Simulation summary

## RhSnSbO6 (P42nm, No. 102)
r2SCAN results
rms displacement at 298 K (O, c): 0.060 Å
rms displacement at 298 K (O, perpendicular to c): 0.080 Å

## tantalum oxynitride (C2/m, No. 12), 1s core orbital of oxygen
HSE06 results
binding energy from the valence band top: 527.47 eV

## Pb2CdO2Cl2 (C2/m, No. 12), holes
r2SCAN+SOC results
highest power factor over relaxation time (300 K): 5.8 ×10¹⁰ W/(m K² s)
highest power factor over relaxation time (600 K): 16 ×10¹⁰ W/(m K² s)
highest power factor over relaxation time (900 K): 23 ×10¹⁰ W/(m K² s)

## ordered ZnTe0.5Se0.5 (P3m1, No. 156)
r2SCAN+rVV10 and r2SCAN results
elastic constant (C11): 95.3 GPa
elastic constant (C12): 43.5 GPa
elastic constant (C13): 33.0 GPa
elastic constant (C33): 117 GPa
elastic constant (C44): 21.5 GPa
elastic constant (C14): -1.0 GPa

## Mg3Ga2S6 (R3, No. 146), CB electrons
HSE06+SOC results
Seebeck coefficient at 600 K (doping 1e+18 per cm³): -449 μV/K
Seebeck coefficient at 600 K (doping 1e+19 per cm³): -256 μV/K
Seebeck coefficient at 600 K (doping 1e+20 per cm³): -97 μV/K

## Mg4VO5 (I4/m, No. 87)
r2SCAN+U results
rms displacement along one axis at 0 K (Mg): 0.047 Å
rms displacement along one axis at 0 K (V): 0.036 Å
rms displacement along one axis at 0 K (O): 0.051 Å

## Ba3LaIrO6 (R-3c, No. 167), CB electrons
HSE06+SOC results
highest power factor over relaxation time (300 K): 8.0 ×10¹⁰ W/(m K² s)
highest power factor over relaxation time (600 K): 19 ×10¹⁰ W/(m K² s)
highest power factor over relaxation time (900 K): 28 ×10¹⁰ W/(m K² s)

## Li2CdSiO4 (Pnma, No. 62)
r2SCAN results
rms displacement at 298 K (Li, a): 0.101 Å
rms displacement at 298 K (Li, b): 0.105 Å
rms displacement at 298 K (Li, c): 0.105 Å
rms displacement at 298 K (Cd, a): 0.108 Å
rms displacement at 298 K (Cd, b): 0.080 Å
rms displacement at 298 K (Cd, c): 0.094 Å

## Co4Ga3Al (P4/mmm)
r2SCAN results
rms displacement along one axis at 0 K (Co): 0.039 Å
rms displacement along one axis at 0 K (Ga): 0.037 Å
rms displacement along one axis at 0 K (Al): 0.046 Å

## VCoP (Pnma)
r2SCAN results
nearest neighbours (Co–P): 2.20 Å
nearest neighbours (V–P): 2.41 Å

## CuAlP2Se6 (R3)
r2SCAN results
remark: signs depend on the cell's orientation
second-harmonic coefficient (d22): -35.0 pm/V
second-harmonic coefficient (d33): -5.96 pm/V
second-harmonic coefficient (d31): 3.58 pm/V
second-harmonic coefficient (d11): 1.00 pm/V

## melilite-type Ba2ZnGe2O7
r2SCAN results
refractive indices for light polarised (across c): 1.768
refractive indices for light polarised (along c): 1.777
experiment: refractive index = 1.764 (at 589 nm, greatest principal value)

## LiTiSi2O6 (C2/c)
r2SCAN+U results
remark: has imaginary modes
most imaginary phonon frequency: -79 cm-1
highest phonon frequency: 1168 cm-1
highest longitudinal phonon frequency at gamma: 1168 cm-1

## SrCa2Te3 (Immm, No. 71), CB electrons
r2SCAN+SOC results
Seebeck coefficient at 600 K (doping 1e+18 per cm³): -575 μV/K
Seebeck coefficient at 600 K (doping 1e+19 per cm³): -378 μV/K
Seebeck coefficient at 600 K (doping 1e+20 per cm³): -189 μV/K
Seebeck coefficient at 600 K (doping 1e+21 per cm³): -59 μV/K

## ordered MgTe0.2Se0.8 (I-4m2, No. 119)
r2SCAN results
refractive indices for light polarised (across c): 2.103
refractive indices for light polarised (along c): 2.104

## TbNiGe2 (Cmcm, No. 63)
r2SCAN results
phonon-limited resistivity at 300 K: 25.0 μΩ cm

## Sr6GeO8 (Fm-3m, No. 225), at 300 K
r2SCAN results
cubic forces at classical thermal displacements percent of harmonic: 17
four phonon percent of heat carrying phonons scattering: 6
tunnelling percent of conductivity: 10

## GdTa3O9 (C2/m, No. 12)
r2SCAN results
energy above hull: 14 meV/atom
cohesive energy: 7.39 eV/atom
density: 9.20 g/cm³
formation energy with spin-orbit coupling: -3.276 eV/atom

## CaLa4Si3O13 (P63, No. 173)
r2SCAN results
largest Pockels coefficient: 1.35 pm/V
largest n3r: 8.81 pm/V
largest n3r over the permittivity along the field: 0.65 pm/V

## Rb3Sc3HfSe8 (R-3m, No. 166), at 600 K
r2SCAN+rVV10 results
lattice thermal conductivity within one 100 nm grain (a): 1.0 W/(m K)
lattice thermal conductivity within one 100 nm grain (b): 1.0 W/(m K)
lattice thermal conductivity within one 100 nm grain (c): 0.56 W/(m K)

## AgCd2GaS4 (I-42m), electrons
HSE06+SOC results
Seebeck coefficient at 600 K (doping 1e+18 per cm³): -368 μV/K
Seebeck coefficient at 600 K (doping 1e+19 per cm³): -182 μV/K
Seebeck coefficient at 600 K (doping 1e+20 per cm³): -57 μV/K

## BaAg2GeS4 (I-42m, No. 121)
r2SCAN results
remark: signs depend on the cell's orientation
second-harmonic coefficient (d14): -8.89 pm/V

## CaIn2O4 (Cmcm)
r2SCAN results
mean on site force constant (Ca): 134 N/m
mean on site force constant (In): 262 N/m
mean on site force constant (O): 163 N/m

## Sr4CrTaO8 (Cmmm, No. 65)
HSE06 results
electronic permittivity: 3.95
refractive index: 1.99
birefringence: 0.013
reflectance below the gap: 0.109
electronic polarisability: 23.0 Å³ per formula unit